When tetragonal CuHfF2 (P-4, No. 81) is calculated with DFT (r2SCAN) (remark: the magnetic order is undecided), the maximum atomic magnetic moment μ_max is 0.26 μ_B, the μ_0M_s is 0.04 T and the magnitude of the spin polarisation of the Fermi-level density of states is 13 %.
We ran r²SCAN+U on cubic Bi4Fe3O12 (I-43d, No. 220) and found that its maximum atomic magnetic moment μ_max is 3.14 μ_B, its μ_0M_s is 0.00 T and its energy of the lowest non-ferromagnetic order relative to the ferromagnetic state is -9 meV per magnetic atom.